PBE0-D3(BJ) predicts that gaseous [In(OH)3]2 has a smallest In-O interatomic distance, central atom to ligand of 1.977 angstrom, a longest In-O bond length, centre to ligand of 2.138 angstrom, an intrinsic atomic orbital (IAO) charge of the central In atom of 1.40 e, a Bader charge of the central In atom of 1.91 e and a d(M···M), M = central atom of 3.312 angstrom. PBE0-D3(BJ) predicts that gaseous In(thd)3 (thd: 2,2,6,6-tetramethyl-3,5-heptanedionato) has a smallest In-O interatomic distance, central atom to ligand of 2.123 angstrom, a longest In-O bond length, centre to ligand of 2.144 angstrom, an intrinsic atomic orbital (IAO) charge of the central In atom of 1.35 e and a Bader charge of the central In atom of 2.09 e.